Computed values

r2SCAN+rVV10 gives an MFM capacitor at 0 V (ferroelectric: tetragonal P4mm PbTiO3 (001), both electrodes: Pt (001)) (21 cation planes thick, ending in PbO, fcc Pt strained to fit the film, abrupt single-domain model, at the interface that the polarization points away from) (remark: not checked against measurements) an O(film)–Pt(electrode) contacts per unit interface area of 6.6 per nm², a minimum O(film)–Pt(electrode) interatomic distance d_min of 1.98 Å, an average contact length d_avg from oxygen in the film to platinum in the electrode of 1.98 Å, a Pb(film)–Pt(electrode) contacts per unit interface area of 6.6 per nm², a minimum Pb(film)–Pt(electrode) interatomic distance d_min of 2.75 Å and an average contact length d_avg from lead in the film to platinum in the electrode of 2.75 Å.
r2SCAN+rVV10 gives a shorted capacitor of tetragonal (P4mm) BaTiO3 (001) between Pt(001) electrodes (17 cation planes thick, ending in BaO, at -2% biaxial strain, fcc Pt strained to fit the film, abrupt single-domain model, at the interface that the polarization points away from) (remark: not checked against measurements) an O(film)–Pt(electrode) contacts per unit interface area of 6.6 per nm², a minimum O(film)–Pt(electrode) interatomic distance d_min of 2.06 Å, an average contact length d_avg from oxygen in the film to platinum in the electrode of 2.06 Å, a Ba(film)–Pt(electrode) contacts per unit interface area of 33.1 per nm², a minimum Ba(film)–Pt(electrode) interatomic distance d_min of 2.95 Å and an average contact length d_avg from barium in the film to platinum in the electrode of 3.57 Å.